First-principles data

formula; symmetry; case; theory; result; experiment
Cu2In; Cmcm; +0.5% isotropic strain within the (001) plane; r2SCAN meta-GGA; lowest optical phonon frequency at Γ (imaginary shown as negative) 75.32 cm⁻¹; -
CuAu-ordered CuInSe2; -; -; rMS-RPBEl; formation enthalpy -0.35 eV per atom; CuInSe2 (I-42d): formation enthalpy -200 kJ/mol